r2SCAN+rVV10 predicts that tricarbonyl(trimethylenemethane)ruthenium adsorbed on a full inhibitor layer of acetic acid (bound by AcOH + OH* → C2H3O2* + H2O; 6.7 per nm²), less one molecule per cell, on a-HfO2 with a surface OH coverage of 6.7 per nm² (1.19 nm² cell) (remark: one patch of a glass that a learned potential made) has a shortest distance from the molecule's H to an inhibitor's O of 2.38 Å, a height of the precursor's Ru above the undisturbed layer's top heavy atom of 2.1 Å and a net Bader charge of the adsorbed molecule of 0.00 e.
r2SCAN+rVV10 predicts that tetrakis(dimethylamido)hafnium adsorbed on a full inhibitor layer of trimethoxy(propyl)silane (bound by Si(nPr)(OMe)3 → SiC5H13O2* + CH3O*; 1.3 per nm²) on bare C54-TiSi2(001) (1.57 nm² cell) (remark: the slab has a lower form) has a shortest distance from the molecule's H to an inhibitor's O of 2.39 Å and a height of the precursor's Hf above the undisturbed layer's top heavy atom of 2.0 Å.
r2SCAN+rVV10 predicts that dicarbonyl(methylcyclopentadienyl)(nitrosyl)molybdenum adsorbed on a full inhibitor layer of acetylacetone (enol) (bound by Hacac → C5H7O2* + ½ H2; 2.7 per nm²) on bare W(110) (1.48 nm² cell) has a shortest distance from the molecule's H to an inhibitor's O of 2.55 Å, a height of the precursor's Mo above the undisturbed layer's top heavy atom of 3.1 Å and a net Bader charge of the adsorbed molecule of -0.01 e.
r2SCAN+rVV10 predicts that (cyclopentadienyl)tris(dimethylamido)hafnium adsorbed on a full inhibitor layer of benzaldehyde (bound by benzaldehyde → C7H5O* + ½ H2; 2.5 per nm²), less one molecule per cell, on bare Ru(0001) (1.57 nm² cell) has a shortest distance from the molecule's H to an inhibitor's O of 2.21 Å, a height of the precursor's Hf above the undisturbed layer's top heavy atom of 3.2 Å and a net Bader charge of the adsorbed molecule of 0.00 e.